Computed values

Q: What does RPBE give for W diffusion along the (10-13)[1-210] symmetric tilt grain boundary in hcp Ru (remark: the same calculation in r2SCAN missed its lab check)?
A: The energy of substitutional W relative to the lowest-energy W configuration there is 0.00 eV and the relative energy of the substitutional W–vacancy pair on Ru sites, referenced to the most stable W state there is 1.88 eV.